{"formula": "GeMg4Mn4Si3", "sg": "I4mm, #107", "case": "uniaxially strained by +1.5% along [110]", "xc": "r²SCAN+rVV10", "remark": "not the ground state; doubtful: the cells may be in different spin or electronic states, so their differences needn't come from the stated change", "density of states within about 0.4 eV of the Fermi level [states/eV per atom]": 0.540, "spin polarisation near the Fermi level [%]": -4.10, "largest spin moment on one atom [μB]": 2.963, "energy relative to the unstrained cell [meV/atom]": 1.286, "uniaxial stress, positive in tension [GPa]": 0.514}
{"formula": "Fe9Sn2Si", "sg": "Immm", "xc": "HSE12s", "remark": "doubtful: it relaxed to a cell whose proportions differ from the given one's by over 8%", "density of states within about 0.4 eV of the Fermi level [states/eV per atom]": 0.339, "spin polarisation near the Fermi level [%]": -43.92, "largest spin moment on one atom [μB]": 3.253}
{"formula": "CuS4W", "sg": "P2/c, #13", "xc": "LDA", "density of states within about 0.4 eV of the Fermi level [states/eV per atom]": 0.521}
{"formula": "ZrTaN", "sg": "P4/nmm", "xc": "HSEsol", "density of states within about 0.4 eV of the Fermi level [states/eV per atom]": 0.330}
{"formula": "Hf3Se5Te3Ti", "sg": "P3m1, #156", "xc": "BEEF-vdW", "density of states within about 0.4 eV of the Fermi level [states/eV per atom]": 0.309}
{"formula": "Ca2GaIrRuSi", "sg": "Pmm2, #25", "xc": "HSE06", "density of states within about 0.4 eV of the Fermi level [states/eV per atom]": 0.224, "highest zone-centre vibration of the computed cell [cm⁻¹]": 400.6, "energy of mixing from Ca2Ir2GaSi and Ca2Ru2GaSi in the P4mm structure [meV/atom]": -26.99}
{"formula": "B2 RuSc", "sg": "Pm-3m, #221", "xc": "r²SCAN", "density of states within about 0.4 eV of the Fermi level [states/eV per atom]": 0.869, "shear modulus (Hill average) [GPa]": 57.38, "Young's modulus (Hill average) [GPa]": 152.9, "elastic constant C11 [GPa]": 262.4, "elastic constant C12 [GPa]": 96.40, "elastic constant C44 [GPa]": 44.64, "experimental value": "Young's modulus = 155 GPa (B2)"}
{"formula": "LaCl", "sg": "C2/m", "xc": "LDA", "density of states within about 0.4 eV of the Fermi level [states/eV per atom]": 1.182}
{"formula": "CdCl2HgTl2", "sg": "P-4m2, #115", "xc": "r²SCAN+SOC", "remark": "doubtful", "density of states within about 0.4 eV of the Fermi level [states/eV per atom]": 0.081}
{"formula": "Au2InO4", "sg": "I41/a, #88", "xc": "BEEF-vdW", "density of states within about 0.4 eV of the Fermi level [states/eV per atom]": 0.483}
{"formula": "AgTi3", "sg": "Pm-3n, #223", "xc": "HSE06", "density of states within about 0.4 eV of the Fermi level [states/eV per atom]": 0.742, "highest zone-centre vibration of the computed cell [cm⁻¹]": 309.2}
{"formula": "Ba2Ca2Ag3AuBi4", "sg": "Cm", "xc": "PBEsol", "density of states within about 0.4 eV of the Fermi level [states/eV per atom]": 0.129, "energy of mixing from BaCaAu2Bi2 and BaCaAg2Bi2 in the P-3m1 structure [meV/atom]": -3.245}
{"formula": "Ga3AlN3As", "sg": "Pm", "xc": "r²SCAN", "density of states within about 0.4 eV of the Fermi level [states/eV per atom]": 0.045}
{"formula": "Al3Te2Se", "sg": "C2/m", "xc": "r²SCAN+rVV10", "density of states within about 0.4 eV of the Fermi level [states/eV per atom]": 0.381}
{"formula": "Al2PbPtSr", "sg": "Fmm2, #42", "xc": "PBEsol", "density of states within about 0.4 eV of the Fermi level [states/eV per atom]": 0.348}
{"formula": "Ca2InLaO", "sg": "P4/mmm, #123", "xc": "HSE06", "density of states within about 0.4 eV of the Fermi level [states/eV per atom]": 0.184, "highest zone-centre vibration of the computed cell [cm⁻¹]": 310.4}
{"formula": "AsIn2Sb", "sg": "C2/m, #12", "xc": "rev-vdW-DF2", "density of states within about 0.4 eV of the Fermi level [states/eV per atom]": 0.496}
{"formula": "niobium dioxide", "sg": "Pa-3, #205", "xc": "PBEsol", "density of states within about 0.4 eV of the Fermi level [states/eV per atom]": 0.809, "highest zone-centre vibration of the computed cell [cm⁻¹]": 550.3}
{"formula": "anti-CdI2-type dititanium oxide", "xc": "EV93", "density of states within about 0.4 eV of the Fermi level [states/eV per atom]": 0.391}
{"formula": "CaHfIr2Zr", "sg": "I-4m2, #119", "xc": "r²SCAN", "density of states within about 0.4 eV of the Fermi level [states/eV per atom]": 0.612, "highest zone-centre vibration of the computed cell [cm⁻¹]": 244.0, "energy of mixing from CaHf2Ir2 and CaZr2Ir2 in the I4/mmm structure [meV/atom]": 1.607}
{"formula": "CuRh2W", "sg": "Fmmm, #69", "xc": "r²SCAN+SOC", "density of states within about 0.4 eV of the Fermi level [states/eV per atom]": 0.448}
{"formula": "B6In2N5P3", "sg": "P3m1, #156", "xc": "r²SCAN", "density of states within about 0.4 eV of the Fermi level [states/eV per atom]": 0.054}
{"formula": "Cu3FeN6Si6", "sg": "P-31m, #162", "xc": "PBEsol", "density of states within about 0.4 eV of the Fermi level [states/eV per atom]": 0.545}
{"formula": "Ir10MoTa", "sg": "C2/m, #12", "xc": "PBEsol", "density of states within about 0.4 eV of the Fermi level [states/eV per atom]": 0.674}
{"formula": "HfNb2O4", "sg": "I41/amd, #141", "xc": "PBEsol", "density of states within about 0.4 eV of the Fermi level [states/eV per atom]": 0.304}
{"formula": "L10 MnPd", "sg": "P4/mmm", "case": "-2.25% uniaxial strain along [110], other dimensions held", "xc": "r²SCAN", "density of states within about 0.4 eV of the Fermi level [states/eV per atom]": 0.419, "highest zone-centre vibration of the computed cell [cm⁻¹]": 224.7, "largest spin moment on one atom [μB]": 4.237, "energy relative to the unstrained cell [meV/atom]": 5.858, "uniaxial stress, positive in tension [GPa]": -5.748, "experimental value": "unstrained MnPd (CuAuI type, P4/mmm): ordered moment = 4.4 μB (for Mn, 298 K, neutron diffraction)"}
{"formula": "AuCa2Pd", "sg": "Immm, #71", "xc": "PBEsol", "density of states within about 0.4 eV of the Fermi level [states/eV per atom]": 0.442}
{"formula": "YTeO", "sg": "Cmce", "xc": "r²SCAN", "density of states within about 0.4 eV of the Fermi level [states/eV per atom]": 0.184}
{"formula": "B2CaCo2N", "sg": "I4/mmm, #139", "xc": "WC", "density of states within about 0.4 eV of the Fermi level [states/eV per atom]": 0.683, "spin polarisation near the Fermi level [%]": -21.65, "largest spin moment on one atom [μB]": 0.235}
{"formula": "Mo2NiPtTi8", "sg": "I4/mmm, #139", "case": "biaxially strained by -0.75% in the (100) plane", "xc": "PBEsol", "density of states within about 0.4 eV of the Fermi level [states/eV per atom]": 1.272, "energy relative to the unstrained cell [meV/atom]": 1.150, "mean in-plane stress, positive in tension [GPa]": -1.577}
{"formula": "Ag5Pt", "sg": "Pmmm, #47", "xc": "r²SCAN+rVV10", "density of states within about 0.4 eV of the Fermi level [states/eV per atom]": 0.290}
{"formula": "HfMn2Ta", "sg": "P4/mmm, #123", "xc": "optB86b-vdW", "density of states within about 0.4 eV of the Fermi level [states/eV per atom]": 0.891, "spin polarisation near the Fermi level [%]": -16.66, "largest spin moment on one atom [μB]": 0.254}